Calculated properties

According to transition-state theory on optB88-vdW//r2SCAN+rVV10, the reaction C2H2N3* + H2O → triazole + OH* at a full inhibitor layer of 1,2,4-triazole (bound by triazole → C2H2N3* + ½ H2; 5.4 per nm²) on clean Cu(111) (in-plane cell area 1.48 nm², pressure of the gas 10 Pa) (remark: r2SCAN+rVV10 missed its lab check on layers' densities and losses; an upper limit; from a constrained structure, not a true saddle; includes a rearrangement of the surface; other bonds change too; the loss may only thin the layer; with estimated vibrations) has a log10 of the net rate per site in s⁻¹ at 150 °C, ignoring competing reactions of 0.3, a log10 of the net rate per site in s⁻¹ at 250 °C, ignoring competing reactions of 1.4, a log10 of the net rate per site in s⁻¹ at 350 °C, ignoring competing reactions of 2.0 and a log10 of the net rate per site in s⁻¹ at 450 °C, ignoring competing reactions of 2.3.

At the transition-state theory on rev-vdW-DF2//r2SCAN+rVV10 level, the reaction Mo(MeCp)(CO)2(NO) → O* + C8H7MoNO2* (Mo(MeCp)(CO)2(NO) = dicarbonyl(methylcyclopentadienyl)(nitrosyl)molybdenum) at a full inhibitor layer of aniline (bound by aniline → C6H6N* + ½ H2; 2.6 per nm²) on clean Mo(110) (in-plane cell area 1.54 nm², pressure of the gas 10 Pa) (remark: not checked against measurements; a spectator ligand has slipped on or left its metal; other bonds change too; the inhibitors move aside, over an unknown barrier; the product can fall back, so it assumes a further step that takes 1 s; with estimated vibrations) shows a log10 of the net rate per site in s⁻¹ at 150 °C, ignoring competing reactions of -3.7, a log10 of the net rate per site in s⁻¹ at 250 °C, ignoring competing reactions of -5.8 and a log10 of the net rate per site in s⁻¹ at 350 °C, ignoring competing reactions of -7.7.